Calculated properties

low-density a-InGaZnO4 containing one V_O, ρ = 5.53 g cm⁻³, number of atoms: 168, sample index: 3 | r2SCAN + transition-state theory (remark: a learned potential made the glass; not checked against measurements; corrected for the glass's own relaxation) | log10 of the defect diffusivity in cm²/s, charge +2, 100 °C -17.8 | log10 of the defect diffusivity in cm²/s, charge +2, 200 °C -14.4 | log10 of the defect diffusivity in cm²/s, charge +2, 300 °C -12.2 | log10 of the defect diffusivity in cm²/s, charge +2, 400 °C -10.7